Relaxed structures from a DFT study of B on Ga's site at the As core of the 30° Shockley partial in GaAs (F-43m)

They can include metastable forms and reference structures, such as a clean host or a free molecule. Learned potentials proposed many of the starting structures, and made any amorphous part.

The defect in the dipole's cell (As288BGa287), relaxed in r2SCAN:
576
Lattice="21.4436 -19.6645 0.9696 20.3312 19.6645 -0.8532 0 0 16.0337" pbc="T T T"
As 12.496 9.397 -0.355
Ga 28.724 10.23 -0.294
As 17.2 6.137 -0.177
As 24.152 6.123 -0.152
Ga 26.458 6.938 -0.208
As 19.492 9.397 -0.163
As 26.429 9.392 -0.213
Ga 14.83 10.21 -0.231
Ga 21.809 10.211 -0.16
As 14.856 12.672 -0.205
Ga 24.122 13.484 -0.159
As 21.913 2.851 -0.067
Ga 17.276 3.69 -0.105
Ga 24.219 3.67 -0.096
Ga 19.52 6.945 -0.149
As 21.812 12.666 -0.127
Ga 17.188 13.486 -0.133
As 24.15 15.938 -0.088
Ga 22.02 0.399 0.05
As 17.255 15.943 -0.049
Ga 19.586 16.778 -0.025
Ga 26.86 -2.861 0.239
Ga 12.955 -2.837 0.235
As 29.296 -6.945 0.405
As 10.757 -3.879 0.436
As 31.643 -3.589 0.396
Ga 10.732 -6.292 0.452
Ga 31.624 -6.072 0.498
As 8.396 -6.998 0.586
Ga 6.114 -2.89 0.702
As 6.21 -0.417 0.794
Ga 34 -2.809 0.86
Ga 3.952 0.438 0.932
As 41.23 -0.423 1.093
Ga 38.939 0.414 1.157
As 4.233 2.882 1.2
As 34.163 -0.366 1.277
Ga 6.592 3.685 1.267
As 6.643 6.141 1.37
Ga 34.49 3.748 1.504
As 34.526 6.191 1.533
Ga 8.996 6.902 1.555
Ga 11.331 10.247 1.622
As 9.623 -0.589 1.654
As 11.442 2.829 1.725
As 32.19 2.994 1.673
As 13.697 6.138 1.734
Ga 29.908 6.999 1.668
As 29.891 9.441 1.688
Ga 13.757 3.686 1.82
Ga 27.679 3.678 1.849
As 27.622 6.135 1.788
Ga 16.024 6.951 1.813
As 16.005 9.406 1.789
As 22.964 9.392 1.841
Ga 18.33 10.217 1.839
Ga 25.274 10.207 1.8
As 25.269 12.66 1.827
As 18.434 2.859 1.922
As 25.382 2.854 1.912
Ga 20.747 3.671 1.926
As 20.681 6.124 1.864
Ga 22.994 6.938 1.853
As 18.345 12.672 1.873
Ga 20.665 13.491 1.889
Ga 23.037 16.778 1.947
As 30.041 -0.411 1.955
Ga 11.787 0.418 2.023
Ga 25.516 0.4 2.012
As 20.719 15.947 1.97
As 16.223 -0.409 2.088
As 23.212 -0.421 2.052
Ga 18.538 0.409 2.057
As 18.733 -16.786 2.207
Ga 21.045 -15.956 2.174
As 21.038 -3.684 2.194
Ga 16.391 -2.858 2.211
Ga 23.352 -2.872 2.195
As 21.106 -13.501 2.251
Ga 16.497 -12.664 2.311
Ga 23.427 -12.684 2.263
As 16.499 -10.212 2.335
As 23.449 -10.228 2.291
Ga 18.809 -9.401 2.291
Ga 25.774 -9.416 2.336
As 25.766 -6.959 2.31
As 18.785 -6.949 2.275
Ga 14.14 -6.12 2.333
Ga 21.098 -6.136 2.259
As 14.086 -3.653 2.269
As 28.051 -3.684 2.287
Ga 30.373 -2.824 2.322
Ga 28.094 -6.141 2.382
Ga 9.563 -2.973 2.357
Ga 32.169 0.653 2.375
As 30.457 -10.279 2.485
Ga 11.874 -9.43 2.459
As 11.856 -6.983 2.482
As 32.795 -6.94 2.538
Ga 7.24 -6.188 2.604
As 7.264 -3.74 2.652
Ga 7.533 0.423 2.701
Ga 35.137 -6.152 2.757
As 35.192 -3.694 2.842
Ga 37.549 -2.89 2.934
As 2.868 -0.422 2.947
Ga 0.574 0.42 3.02
As 37.793 -0.436 3.142
Ga 35.509 0.367 3.241
As 7.811 2.83 3.261
As 35.619 2.857 3.458
Ga 10.178 3.592 3.644
As 10.17 6.073 3.611
Ga 33.378 6.995 3.556
Ga 31.083 3.847 3.687
As 31.05 6.263 3.676
Ga 12.499 6.933 3.712
As 12.498 9.407 3.657
Ga 28.736 10.229 3.712
As 28.841 2.86 3.841
As 17.193 6.129 3.834
Ga 26.465 6.948 3.798
As 19.493 9.396 3.845
As 26.433 9.401 3.793
Ga 14.83 10.222 3.781
Ga 21.81 10.212 3.849
As 14.849 12.684 3.807
Ga 24.134 13.49 3.85
As 14.932 2.86 3.865
As 21.915 2.853 3.94
Ga 17.256 3.677 3.907
Ga 24.219 3.669 3.911
As 24.159 6.124 3.854
Ga 19.515 6.941 3.862
As 21.821 12.669 3.881
Ga 17.182 13.491 3.88
As 24.189 15.95 3.92
Ga 22.041 0.401 4.041
Ga 28.91 0.378 3.98
As 17.239 15.946 3.971
Ga 19.568 16.777 3.988
As 19.738 -0.414 4.058
As 26.623 -0.426 4.06
Ga 15.05 0.416 4.091
As 22.193 -16.782 4.169
Ga 17.579 -15.96 4.229
Ga 24.522 -15.955 4.181
As 17.562 -3.68 4.214
As 24.527 -3.693 4.224
Ga 19.866 -2.865 4.185
As 12.727 -0.42 4.182
As 17.638 -13.499 4.298
As 24.589 -13.5 4.268
Ga 19.949 -12.68 4.264
Ga 26.922 -12.688 4.334
As 19.963 -10.223 4.293
Ga 15.342 -9.392 4.344
Ga 22.28 -9.41 4.292
As 22.262 -6.955 4.274
As 15.312 -6.938 4.328
Ga 17.621 -6.133 4.277
Ga 24.584 -6.147 4.299
Ga 12.936 -2.866 4.29
Ga 26.847 -2.871 4.257
As 13.046 -10.232 4.43
As 26.953 -10.227 4.354
As 29.302 -6.944 4.411
As 31.661 -3.587 4.401
Ga 29.291 -9.42 4.462
Ga 10.665 -6.122 4.471
Ga 31.631 -6.071 4.503
As 10.629 -3.636 4.468
As 8.384 -6.986 4.594
Ga 6.178 -2.894 4.706
As 6.446 -0.433 4.785
Ga 34.042 -2.847 4.853
Ga 4.111 0.416 4.92
Ga 32.256 0.649 4.86
As 41.167 -0.422 5.114
Ga 38.875 0.416 5.194
As 4.257 2.872 5.2
As 34.381 -0.432 5.272
Ga 6.603 3.675 5.261
As 6.652 6.136 5.37
Ga 34.512 3.755 5.481
As 34.534 6.197 5.539
As 32.229 2.976 5.636
Ga 8.99 6.928 5.573
Ga 11.332 10.254 5.633
As 11.392 2.788 5.746
As 13.681 6.116 5.748
Ga 29.902 7.006 5.706
As 29.888 9.444 5.708
Ga 13.728 3.654 5.836
Ga 27.669 3.681 5.828
As 27.616 6.138 5.797
Ga 16.012 6.939 5.822
As 15.999 9.396 5.795
As 22.961 9.387 5.849
Ga 18.327 10.209 5.847
Ga 25.27 10.197 5.81
As 25.258 12.648 5.843
As 30.243 -0.354 5.948
As 18.436 2.858 5.927
As 25.373 2.853 5.921
Ga 20.747 3.671 5.933
As 20.682 6.123 5.872
Ga 22.994 6.934 5.859
As 18.345 12.666 5.878
Ga 20.665 13.488 5.893
Ga 23.037 16.782 5.941
Ga 18.579 0.408 6.049
Ga 25.471 0.398 6.048
As 20.721 15.944 5.968
As 16.285 -0.416 6.073
As 23.175 -0.423 6.077
As 18.72 -16.784 6.218
Ga 21.037 -15.955 6.184
As 21.027 -3.683 6.207
Ga 16.401 -2.867 6.212
Ga 23.342 -2.873 6.206
As 21.104 -13.499 6.26
Ga 16.5 -12.653 6.316
Ga 23.425 -12.678 6.271
As 16.495 -10.199 6.345
As 23.452 -10.222 6.299
Ga 18.806 -9.397 6.301
Ga 25.78 -9.41 6.347
As 25.776 -6.952 6.318
As 18.777 -6.944 6.288
Ga 14.153 -6.146 6.343
Ga 21.091 -6.136 6.271
As 14.106 -3.692 6.284
As 28.076 -3.667 6.292
Ga 30.402 -2.789 6.321
Ga 11.632 0.389 6.297
Ga 11.873 -9.436 6.432
As 11.859 -6.993 6.421
Ga 28.108 -6.132 6.389
As 30.455 -10.262 6.5
As 32.792 -6.935 6.551
Ga 7.227 -6.211 6.624
Ga 9.524 -3.001 6.606
As 7.227 -3.771 6.702
Ga 35.132 -6.147 6.779
As 35.178 -3.688 6.878
As 2.881 -0.415 6.896
Ga 7.358 0.434 6.931
Ga 37.53 -2.877 6.955
Ga 0.589 0.421 6.981
As 37.714 -0.416 7.195
As 9.521 -0.613 7.26
Ga 35.416 0.444 7.33
As 7.763 2.851 7.292
As 35.602 2.903 7.477
As 10.159 6.076 7.623
Ga 33.371 6.997 7.562
Ga 10.148 3.599 7.662
Ga 31.085 3.728 7.673
As 31.069 6.182 7.674
Ga 12.491 6.931 7.723
As 12.496 9.404 7.666
Ga 28.721 10.223 7.725
As 28.813 2.883 7.838
As 17.195 6.132 7.841
Ga 26.456 6.934 7.81
As 26.425 9.386 7.804
Ga 14.831 10.214 7.789
As 14.857 12.675 7.814
Ga 28.997 0.437 7.911
As 14.945 2.851 7.872
Ga 17.257 3.682 7.91
Ga 24.216 3.667 7.921
As 24.149 6.12 7.866
Ga 19.515 6.941 7.87
As 19.489 9.394 7.855
Ga 21.805 10.206 7.858
As 21.805 12.661 7.891
Ga 17.189 13.488 7.885
Ga 24.114 13.476 7.86
As 24.137 15.931 7.932
As 26.695 -0.414 8.032
As 21.909 2.849 7.951
As 17.255 15.944 7.968
Ga 19.586 16.779 7.993
As 19.7 -0.413 8.096
Ga 15.2 0.412 8.093
Ga 22.009 0.397 8.07
As 22.198 -16.783 8.17
Ga 17.58 -15.954 8.243
Ga 24.527 -15.957 8.182
As 17.547 -3.676 8.235
As 24.537 -3.686 8.227
Ga 19.854 -2.864 8.2
As 12.951 -0.445 8.228
As 17.637 -13.495 8.305
As 24.591 -13.502 8.27
Ga 19.949 -12.679 8.273
Ga 26.927 -12.7 8.34
As 19.966 -10.222 8.299
Ga 22.283 -9.408 8.299
As 22.268 -6.953 8.279
Ga 17.609 -6.13 8.292
Ga 24.59 -6.141 8.304
Ga 12.981 -2.905 8.313
Ga 26.859 -2.863 8.254
As 13.026 -10.216 8.437
As 26.954 -10.236 8.363
Ga 15.33 -9.393 8.362
As 15.298 -6.935 8.359
As 29.298 -6.948 8.427
As 31.644 -3.59 8.414
Ga 29.29 -9.425 8.482
Ga 10.726 -6.305 8.475
Ga 31.625 -6.073 8.518
As 10.755 -3.897 8.473
As 8.39 -7.008 8.603
Ga 6.099 -2.903 8.723
Ga 34.002 -2.809 8.878
As 6.138 -0.429 8.854
Ga 3.902 0.442 8.971
As 41.231 -0.422 9.108
Ga 38.94 0.413 9.172
As 4.225 2.882 9.222
As 34.165 -0.366 9.293
Ga 6.588 3.68 9.29
As 6.64 6.135 9.395
Ga 34.49 3.748 9.519
As 34.526 6.191 9.547
Ga 8.993 6.891 9.608
Ga 11.329 10.242 9.647
As 11.427 2.793 9.739
As 32.191 2.994 9.689
Ga 29.908 6.996 9.686
As 29.891 9.436 9.706
As 9.572 -0.63 9.787
Ga 13.739 3.667 9.837
As 13.686 6.123 9.754
As 27.622 6.133 9.805
Ga 16.014 6.941 9.83
As 16 9.398 9.807
Ga 25.269 10.199 9.817
As 25.261 12.65 9.845
As 18.427 2.855 9.938
As 25.382 2.853 9.928
Ga 20.741 3.668 9.943
Ga 27.679 3.676 9.866
As 20.677 6.12 9.883
Ga 22.99 6.933 9.871
As 22.959 9.386 9.858
Ga 18.325 10.211 9.857
As 18.34 12.668 9.891
Ga 20.66 13.487 9.907
As 30.041 -0.411 9.97
Ga 25.517 0.399 10.026
As 20.712 15.943 9.989
Ga 23.029 16.775 9.967
As 23.215 -0.422 10.066
Ga 18.543 0.408 10.107
As 18.732 -16.786 10.222
Ga 21.044 -15.956 10.19
As 21.038 -3.685 10.208
Ga 16.394 -2.857 10.242
Ga 23.352 -2.873 10.211
As 16.229 -0.408 10.174
Ga 11.737 0.39 10.203
As 21.106 -13.501 10.266
Ga 16.496 -12.664 10.325
Ga 23.427 -12.685 10.279
As 16.498 -10.212 10.348
As 23.449 -10.228 10.307
Ga 18.808 -9.402 10.306
As 25.766 -6.96 10.325
As 18.784 -6.949 10.289
Ga 21.097 -6.137 10.275
As 28.051 -3.683 10.303
Ga 30.373 -2.824 10.339
Ga 25.774 -9.417 10.353
Ga 14.142 -6.125 10.381
Ga 28.094 -6.14 10.4
As 14.091 -3.659 10.355
Ga 9.55 -3.021 10.404
Ga 32.17 0.653 10.39
As 30.456 -10.286 10.52
Ga 11.877 -9.443 10.475
As 11.861 -7.001 10.498
As 32.794 -6.944 10.559
Ga 7.231 -6.204 10.622
As 7.246 -3.761 10.674
Ga 7.48 0.403 10.748
Ga 35.135 -6.154 10.777
As 35.192 -3.695 10.86
Ga 37.548 -2.89 10.952
As 2.84 -0.425 10.984
Ga 0.554 0.42 11.048
As 37.794 -0.436 11.159
Ga 35.51 0.367 11.258
As 7.802 2.806 11.284
As 35.618 2.857 11.474
Ga 33.379 6.989 11.573
Ga 10.195 3.478 11.713
Ga 31.084 3.846 11.704
As 10.175 5.997 11.656
As 31.05 6.261 11.693
Ga 12.486 6.904 11.739
As 12.492 9.384 11.678
Ga 28.734 10.222 11.731
Ga 26.464 6.946 11.815
As 26.431 9.398 11.811
Ga 14.822 10.21 11.8
As 14.845 12.675 11.826
As 14.918 2.848 11.885
As 28.841 2.859 11.858
Ga 17.248 3.665 11.924
Ga 24.22 3.669 11.927
As 17.185 6.118 11.85
As 24.159 6.123 11.871
Ga 19.508 6.935 11.88
As 19.488 9.39 11.863
Ga 21.807 10.208 11.867
As 21.818 12.666 11.899
Ga 17.178 13.485 11.899
Ga 24.132 13.487 11.868
As 24.185 15.946 11.938
Ga 28.912 0.378 11.996
As 21.917 2.852 11.954
As 17.235 15.942 11.989
Ga 19.563 16.775 12.007
As 19.763 -0.418 12.084
As 26.625 -0.425 12.075
Ga 22.058 0.402 12.061
As 22.187 -16.782 12.188
Ga 17.579 -15.961 12.245
Ga 24.516 -15.953 12.201
As 17.573 -3.687 12.235
As 24.528 -3.694 12.239
Ga 19.875 -2.87 12.205
Ga 14.983 0.41 12.166
As 17.638 -13.501 12.313
As 24.584 -13.498 12.287
Ga 19.949 -12.681 12.279
As 19.963 -10.224 12.308
Ga 22.28 -9.411 12.307
As 22.263 -6.956 12.289
Ga 17.628 -6.138 12.297
Ga 24.585 -6.147 12.314
Ga 26.847 -2.87 12.272
Ga 26.917 -12.688 12.355
As 13.049 -10.239 12.448
As 26.951 -10.227 12.372
Ga 15.346 -9.405 12.365
As 15.323 -6.954 12.356
As 29.3 -6.942 12.431
As 31.66 -3.587 12.418
Ga 12.911 -2.834 12.365
Ga 29.288 -9.418 12.486
Ga 10.671 -6.159 12.488
Ga 31.63 -6.071 12.522
As 10.639 -3.688 12.483
As 12.592 -0.37 12.465
As 8.382 -6.994 12.612
Ga 6.173 -2.901 12.728
As 6.425 -0.44 12.82
Ga 34.041 -2.847 12.87
Ga 4.099 0.416 12.949
Ga 32.256 0.648 12.875
As 41.157 -0.424 13.141
Ga 38.868 0.416 13.216
As 4.254 2.872 13.219
As 34.381 -0.432 13.289
Ga 6.602 3.672 13.276
As 6.65 6.133 13.387
Ga 34.511 3.753 13.499
As 34.534 6.195 13.558
Ga 8.996 6.91 13.589
Ga 11.329 10.248 13.649
As 32.229 2.974 13.653
Ga 29.902 7.005 13.724
As 29.889 9.442 13.726
Ga 27.67 3.681 13.845
As 13.657 6.057 13.767
As 27.617 6.138 13.814
Ga 15.991 6.907 13.838
As 15.989 9.373 13.812
Ga 25.276 10.207 13.826
As 11.432 2.487 13.856
As 18.442 2.859 13.942
As 25.375 2.853 13.938
Ga 13.701 3.576 13.872
Ga 20.753 3.673 13.948
As 20.685 6.125 13.888
Ga 22.998 6.938 13.875
As 22.966 9.392 13.866
Ga 18.318 10.197 13.863
As 18.34 12.657 13.895
As 25.272 12.661 13.859
Ga 20.662 13.483 13.91
As 30.243 -0.353 13.965
As 20.719 15.94 13.986
Ga 23.036 16.779 13.959
As 16.306 -0.421 14.081
As 23.187 -0.424 14.095
Ga 18.596 0.411 14.06
Ga 25.479 0.399 14.066
As 18.717 -16.784 14.236
Ga 21.034 -15.954 14.203
As 21.036 -3.687 14.224
Ga 16.409 -2.871 14.228
Ga 23.348 -2.874 14.224
As 21.101 -13.498 14.277
Ga 16.502 -12.661 14.333
Ga 23.421 -12.677 14.289
As 23.449 -10.221 14.316
Ga 18.81 -9.402 14.319
As 25.775 -6.95 14.334
As 18.784 -6.95 14.305
Ga 21.097 -6.139 14.288
As 14.118 -3.705 14.305
As 28.075 -3.664 14.308
Ga 30.401 -2.787 14.337
B 11.638 0.358 14.329
As 16.5 -10.211 14.363
Ga 25.777 -9.409 14.363
As 11.865 -7.005 14.442
Ga 14.158 -6.158 14.363
Ga 28.105 -6.127 14.405
As 30.455 -10.275 14.515
Ga 11.876 -9.445 14.453
As 32.79 -6.939 14.567
Ga 7.245 -6.186 14.641
Ga 9.566 -2.965 14.583
As 7.259 -3.737 14.718
Ga 35.13 -6.15 14.795
As 35.176 -3.69 14.895
As 2.877 -0.418 14.919
Ga 7.462 0.448 14.901
Ga 37.528 -2.878 14.973
Ga 0.587 0.422 15.004
As 9.728 -0.529 15.08
As 37.71 -0.418 15.216
Ga 35.413 0.444 15.349
As 7.781 2.863 15.304
As 35.601 2.903 15.496
As 10.174 6.035 15.619
Ga 33.371 6.996 15.581
Ga 10.185 3.543 15.667
Ga 31.086 3.727 15.69
As 31.069 6.181 15.692
Ga 12.492 6.923 15.733
Ga 28.998 0.438 15.93
As 14.968 2.866 15.894
As 28.813 2.883 15.856
As 12.86 -0.339 15.973
Ga 15.165 0.429 16.047
As 19.716 -0.415 16.103
As 26.697 -0.413 16.052
As 22.197 -16.782 16.187
Ga 24.526 -15.956 16.199
As 17.556 -3.682 16.248
As 24.538 -3.686 16.246
Ga 19.862 -2.866 16.214
Ga 17.58 -15.956 16.262
As 17.637 -13.497 16.326
As 24.588 -13.501 16.287
Ga 19.949 -12.68 16.292
As 19.967 -10.223 16.318
Ga 22.283 -9.408 16.318
As 22.269 -6.953 16.298
Ga 17.616 -6.135 16.307
Ga 24.591 -6.141 16.322
Ga 26.923 -12.698 16.353
As 26.952 -10.234 16.378
Ga 15.335 -9.405 16.377
As 15.308 -6.951 16.369
As 13.027 -10.218 16.459
Ga 29.288 -9.421 16.49
